Calculated properties

Task: estimate the r²SCAN+U+rVV10 result for Tl2MoOF5 in I4mm.
Answer: sizes of spin moments (with spin-orbit coupling, Mo) 0.46 μB and net spin moment (with spin-orbit coupling) 1.00 μB per formula unit

Task: estimate the r2SCAN meta-GGA result for NpTa<sub>4</sub>O<sub>12</sub> in I4/mmm, no. 139.
Answer: magnetisation 0.15 T

Task: estimate the r2SCAN meta-GGA result for Nd<sub>3</sub>Pd<sub>5</sub>Sn<sub>5</sub> in C2/m, no. 12.
Answer: states at the Fermi level per eV per atom of its element (Nd 5d) 0.55, states at the Fermi level per eV per atom of its element (Pd 4d) 0.24, states at the Fermi level per eV per atom of its element (Sn 5s) 0.037 and states at the Fermi level per eV per atom of its element (Sn 5p) 0.36

Task: estimate the GW (G₀W₀@r²SCAN) result for Al<sub>3</sub>O<sub>3</sub>N in R-3m, no. 166.
Answer: theoretical band gap 7.13 eV

Q: What does r²SCAN+rVV10 give for Tl3CeSm2S6 in C2/m?
A: The distance to the next valence band of its spin is 0.94 eV and the distance to the valence top of the other spin is 0.91 eV.

Task: estimate the r2SCAN meta-GGA result for La<sub>2</sub>Ag<sub>4</sub>GaAl<sub>3</sub> in P-4m2, no. 115.
Answer: nearest neighbours (Ag–Al) 2.57 Å, nearest neighbours (Ag–Ga) 2.63 Å and nearest neighbours (La–Ag) 3.39 Å

Q: What does r²SCAN+rVV10 give for CsAlBr<sub>4</sub> in Pnma, no. 62 (remark: elastically unstable)?
A: The elastic constant (C44) is 3.7 GPa, the elastic constant (C55) is 7.3 GPa and the elastic constant (C66) is -0.5 GPa.

Task: estimate the r2SCAN meta-GGA result for Mg<sub>5</sub>NiZn<sub>4</sub> in P4/mmm, no. 123.
Answer: reflectance (450 nm) 76 %, reflectance (550 nm) 80 %, reflectance (633 nm) 82 % and reflectance (650 nm) 82 %

Task: estimate the r2SCAN meta-GGA result for Y<sub>3</sub>S<sub>2</sub> in R-3m, no. 166.
Answer: mean Bader basin volume (Y) 22.4 Å³ and mean Bader basin volume (S) 26.8 Å³

Q: What does r2SCAN meta-GGA give for Ti<sub>2</sub>Cr<sub>4</sub>Al<sub>3</sub>C<sub>3</sub> in C2/c, no. 15?
A: The log moment slope with log volume is 2.48 and the hydrostatic bulk modulus is 156 GPa.

Q: What does r²SCAN+rVV10 give for GaS in R3m, no. 160?
A: The bulk over shear modulus is 1.54, the longitudinal sound speed is 4.13 km/s, the transverse sound speed is 2.44 km/s, the mean sound speed is 2.70 km/s, the Debye temperature is 289 K and the minimum lattice thermal conductivity is 0.65 W/(m K).
When GaS (hexagonal, P63/mmc) is measured, the Debye temperature is 215 K.

Q: What does r²SCAN+rVV10 shifted to the HSE06 gap give for CuN<sub>2</sub>F<sub>2</sub> in C2/m, no. 12?
A: The refractive index at 589 nm (nearly perpendicular to the bc plane) is 1.44, the refractive index at 589 nm (along b) is 1.50 and the refractive index at 589 nm (at 9° from c) is 1.52.